Simulation summary

According to r²SCAN+rVV10, a Se4Tb3(2 1 1) slab (I-43d) has a surface energy of 0.75 J/m².